Computed values

(110)-oriented tetragonal Ge1 N2 Sr1 surface (#122), 6.0 Å thick film by PET-OMat-S (machine-learned potential) => surface energy per unit area 0.9 J/m²
SrCa2Te3 (Immm), (010) surface, 9.6 Å film by r2SCAN+D3(BJ)-ATM => surface energy per unit area 0.4 J/m²
(10-11)-oriented trigonal Ir2 Sn2 Zn1 surface (#164), 12.4 Å thick film by DFT-LDA (remark: doubtful: it includes the strain energy of another functional's geometry) => surface energy per unit area 1.3 J/m²
(10-10)-oriented trigonal Cu2 Mg3 Rh1 surface (#164), 11.4 Å thick film by r2SCAN+D3(BJ)-ATM => surface energy per unit area 1.5 J/m²
florenskyite (TiFeP), (001)-oriented surface, 13.4 Å thick film by PET-OMat-S (machine-learned potential) => surface energy per unit area 2.4 J/m²
(110)-oriented orthorhombic Al1 Cu1 Ni2 surface (#47), 4.1 Å thick film by HSE12s (remark: doubtful: it includes the strain energy of another functional's geometry) => surface energy per unit area 1.7 J/m²
(110)-oriented tetragonal ordered TlBr0.8I0.2 surface (#139), 10.0 Å thick film by r²SCAN => surface energy per unit area 0.1 J/m²
(100)-oriented tetragonal Ga2 Ir1 Ti5 surface (#139), 11.3 Å thick film by r²SCAN => surface energy per unit area 1.9 J/m²
(100)-oriented tetragonal Co2 Ga2 Sr1 surface (#139), 4.1 Å thick film by GGA-PBEsol => surface energy per unit area 1.2 J/m²
BeZn2Te3 (P3m1), (11-20) surface, 4.2 Å film by MACE-MPA-0 (machine-learned potential) => surface energy per unit area 0.2 J/m²
(11-20)-oriented hexagonal Al2 Sc1 surface (#191), 11.1 Å thick film by r²SCAN => surface energy per unit area 1.4 J/m²
cubic thulium antimonide (TmSb) (#225), (001)-oriented surface, 12.2 Å thick film by MACE-MPA-0 (machine-learned potential) => surface energy per unit area 0.6 J/m²
(11-20)-oriented rhombohedral Co1 Cu1 surface (#166), 3.7 Å thick film by r2SCAN+rVV10 => surface energy per unit area 2.5 J/m²
AgSbTe2 (C2/m), (010) surface, 6.5 Å film by GAM => surface energy per unit area 0.3 J/m²
(10-11)-oriented rhombohedral Se3 Ti2 surface (#167), 5.2 Å thick film by MACE-MPA-0 (machine-learned potential) => surface energy per unit area 0.4 J/m²
(110)-oriented cubic Ni1 Rh2 Sn1 surface (#225), 4.3 Å thick film by r²SCAN (remark: doubtful: it includes the strain energy of another functional's geometry) => surface energy per unit area 1.5 J/m²
NbPt2 (Immm), (110) surface, 11.4 Å film by WC (remark: doubtful: it includes the strain energy of another functional's geometry) => surface energy per unit area 2.1 J/m²
(110)-oriented tetragonal Au1 La3 Zn2 surface (#123), 10.5 Å thick film by HISS (remark: doubtful: it includes the strain energy of another functional's geometry) => surface energy per unit area 0.8 J/m²
(11-20)-oriented double perovskite La2FeCoO6 surface (#148), 5.4 Å thick film by PET-OMat-S+D3(BJ) (machine-learned potential) => surface energy per unit area 1.2 J/m²
(0001)-oriented rhombohedral Fe4 Mn1 surface (#166), 4.0 Å thick film by SevenNet-l3i5 (machine-learned potential) => surface energy per unit area 1.6 J/m²
SrIrCuZn (R3m), (11-20) surface, 4.3 Å film by PET-MAD-S 1.6 (machine-learned potential) => surface energy per unit area 1.2 J/m²
(110)-oriented cubic Al1 Mg1 Nb1 Ru1 surface (#216), 17.7 Å thick film by GGA-PBEsol => surface energy per unit area 2.0 J/m²
(101)-oriented tetragonal Pd1 Rh4 Ta5 surface (#123), 5.6 Å thick film by GGA-PBEsol => surface energy per unit area 2.9 J/m²
(100)-oriented tetragonal Hf2 N4 Nb1 Ti1 surface (#119), 6.6 Å thick film by MACE-MPA-0 (machine-learned potential) => surface energy per unit area 1.3 J/m²